Simulation summary

Q: What does r2SCAN+rVV10 give for Rb3Ac2UTe6 (space group C2/m, #12)?
A: The distance between the nearest uranium and tellurium atoms is 3.22 angstrom, the distance between the nearest actinium and tellurium atoms is 3.33 angstrom and the distance between the nearest rubidium and tellurium atoms is 3.64 angstrom.

Task: estimate the DFT-r2SCAN result for ordered SrIr2Sb0.5As1.5 (space group P-4m2, #115).
Answer: distance between the nearest iridium and arsenic atoms 2.46 angstrom, distance between the nearest iridium and antimony atoms 2.56 angstrom and distance between the nearest strontium and arsenic atoms 3.29 angstrom

Task: estimate the DFT-r2SCAN result for PdAg2Zn4 (space group P2/m, #10).
Answer: distance between the nearest palladium and zinc atoms 2.61 angstrom and distance between the nearest silver and zinc atoms 2.70 angstrom

Task: estimate the DFT-r2SCAN result for BaBiOsO6 (space group P312, #149).
Answer: distance between the nearest osmium and oxygen atoms 1.90 angstrom, distance between the nearest bismuth and oxygen atoms 2.26 angstrom and distance between the nearest barium and oxygen atoms 2.70 angstrom

Task: estimate the r2SCAN+rVV10 result for RbHoSeS (space group R3m, #160).
Answer: distance between the nearest holmium and sulfur atoms 2.76 angstrom, distance between the nearest holmium and selenium atoms 2.85 angstrom and distance between the nearest rubidium and sulfur atoms 3.32 angstrom

Q: What does r2SCAN+rVV10 give for CsAgB2Br8 (space group P-3)?
A: The distance between the nearest boron and bromine atoms is 2.02 angstrom, the distance between the nearest silver and bromine atoms is 2.88 angstrom and the distance between the nearest cesium and bromine atoms is 3.72 angstrom.

Task: estimate the DFT-r2SCAN result for BaSn2BrF5 (space group P4/nmm, #129).
Answer: distance between the nearest tin and fluorine atoms 2.18 angstrom, distance between the nearest barium and fluorine atoms 2.76 angstrom and distance between the nearest tin and bromine atoms 3.38 angstrom

Task: estimate the r2SCAN+U result for PbCdMn2F8 (space group Cmmm, #65).
Answer: distance between the nearest manganese and fluorine atoms 2.08 angstrom, distance between the nearest cadmium and fluorine atoms 2.22 angstrom and distance between the nearest lead and fluorine atoms 2.40 angstrom

Q: What does DFT-r2SCAN give for PrCuAl3 (space group I4mm, #107)?
A: The distance between the nearest copper and aluminum atoms is 2.40 angstrom and the distance between the nearest praseodymium and aluminum atoms is 3.16 angstrom.

Q: What does DFT-r2SCAN give for BaCuTiS3 (space group Cmcm, #63)?
A: The distance between the nearest copper and sulfur atoms is 2.28 angstrom, the distance between the nearest titanium and sulfur atoms is 2.53 angstrom and the distance between the nearest barium and sulfur atoms is 3.14 angstrom.

Task: estimate the DFT-r2SCAN result for BaScPt2Zn (space group I-4m2, #119).
Answer: distance between the nearest platinum and zinc atoms 2.68 angstrom, distance between the nearest scandium and platinum atoms 2.68 angstrom and distance between the nearest barium and platinum atoms 3.35 angstrom

Task: estimate the DFT-r2SCAN result for Ag4ZnGa3 (space group Immm, #71).
Answer: distance between the nearest silver and zinc atoms 2.67 angstrom and distance between the nearest silver and gallium atoms 2.72 angstrom

Q: What does r2SCAN+U give for Na3NiSn3O8 (space group R-3m, #166)?
A: The distance between the nearest tin and oxygen atoms is 2.11 angstrom, the distance between the nearest nickel and oxygen atoms is 2.12 angstrom and the distance between the nearest sodium and oxygen atoms is 2.42 angstrom.

Q: What does r2SCAN+rVV10 give for La6As2N (space group P21/c, #14)?
A: The distance between the nearest lanthanum and nitrogen atoms is 2.49 angstrom and the distance between the nearest lanthanum and arsenic atoms is 3.10 angstrom.

Task: estimate the r2SCAN+rVV10 result for Tl2CeP2S7 (space group P21/c, #14).
Answer: distance between the nearest phosphorus and sulfur atoms 2.01 angstrom, distance between the nearest cerium and sulfur atoms 2.89 angstrom and distance between the nearest thallium and sulfur atoms 3.14 angstrom

Q: What does r2SCAN+rVV10 give for V(SO4)F3 (space group Pbcn, #60)?
A: The distance between the nearest sulfur and oxygen atoms is 1.42 angstrom and the distance between the nearest vanadium and fluorine atoms is 1.73 angstrom.

Task: estimate the r2SCAN+rVV10 result for BaCeCuTe3 (space group Cmcm, #63).
Answer: distance between the nearest copper and tellurium atoms 2.64 angstrom, distance between the nearest cerium and tellurium atoms 3.11 angstrom and distance between the nearest barium and tellurium atoms 3.47 angstrom

Q: What does r2SCAN+U give for RaCoTeO6 (space group C2, #5)?
A: The distance between the nearest cobalt and oxygen atoms is 1.85 angstrom, the distance between the nearest tellurium and oxygen atoms is 1.93 angstrom and the distance between the nearest radium and oxygen atoms is 2.75 angstrom.

Q: What does r2SCAN+U give for Ce2I3Cl2 (space group C2/m, #12)?
A: The distance between the nearest cerium and chlorine atoms is 2.91 angstrom and the distance between the nearest cerium and iodine atoms is 3.30 angstrom.

Task: estimate the DFT-r2SCAN result for AcScGeO5 (space group C2/c, #15).
Answer: distance between the nearest germanium and oxygen atoms 1.76 angstrom, distance between the nearest scandium and oxygen atoms 1.98 angstrom and distance between the nearest actinium and oxygen atoms 2.37 angstrom

Task: estimate the r2SCAN+rVV10 result for PTeCl9 (space group Ima2, #46).
Answer: distance between the nearest phosphorus and chlorine atoms 1.94 angstrom and distance between the nearest tellurium and chlorine atoms 2.38 angstrom

Task: estimate the DFT-r2SCAN result for Ti5Pt6Cu (space group Immm, #71).
Answer: distance between the nearest titanium and platinum atoms 2.70 angstrom and distance between the nearest platinum and copper atoms 2.72 angstrom

Q: What does DFT-r2SCAN give for La4Ga3Ge (space group Pmm2, #25)?
A: The distance between nearest gallium atoms is 2.62 angstrom, the distance between the nearest gallium and germanium atoms is 2.64 angstrom, the distance between the nearest lanthanum and gallium atoms is 3.22 angstrom and the distance between the nearest lanthanum and germanium atoms is 3.22 angstrom.

Task: estimate the DFT-r2SCAN result for Ta2Pd6Pt (space group C2/m, #12).
Answer: distance between nearest palladium atoms 2.67 angstrom, distance between the nearest tantalum and palladium atoms 2.70 angstrom and distance between the nearest tantalum and platinum atoms 2.73 angstrom